Task: estimate the rev-vdW-DF2 result for Al/Rh-terminated RhAl(110) with adsorbed Al(CH3)3 (remark: this method missed its lab check on binding energies).
Answer: G_ads (harmonic), 10 Pa, 200 °C -0.10 eV, G_ads (harmonic), 10 Pa, 300 °C 0.17 eV and G_ads (harmonic), 10 Pa, 400 °C 0.44 eV

Q: What does RPBE + transition-state theory with r2SCAN vibrations give for Ru2Al3 in I4/mmm (0.2 at% Al above stoichiometry) (remark: the same calculation in r2SCAN missed its lab check on diffusion in compounds; uses lower magnetic states in which it wasn't relaxed; a lower path may exist)?
A: The local Arrhenius slope −kB ∂ln D/∂(1/T) at 300 °C for net-transport, non-tracer D of Al within the basal plane is 2.85 eV, the log10 D of Al (D in cm²/s, net transport, not tracer) at 100 °C, perpendicular to the c axis is -43.3, the log10 D of Al (D in cm²/s, net transport, not tracer) at 300 °C, perpendicular to the c axis is -30.3 and the log10 D of Al (D in cm²/s, net transport, not tracer) at 400 °C, perpendicular to the c axis is -26.4.

Task: estimate the LAK on r2SCAN geometries result for an O atom (bonded to 1 In and 2 Ga at 1.84 to 2.32 Å) in reduced-density amorphous InGaZnO4 (ρ = 5.53 g cm⁻³) (quenched sample no. 2, free of defects) (remark: such values missed their lab check; a learned potential made the glass).
Answer: ¹⁷O quadrupole coupling C_Q (eQV_zz/h) 5.45 MHz

Task: estimate the r2SCAN with HSE06 band edges + a hydrogenic model with r2SCAN's band mass result for a copper interstitial in wurtzite gallium nitride in P63mc (optimal growth conditions for doping, Cu at -0.05 eV on a chemical-potential scale where the pure element is 0) (remark: a lower state may be missing; not checked against measurements).
Answer: defect formation energy at the valence band maximum (q = 0) 5.66 eV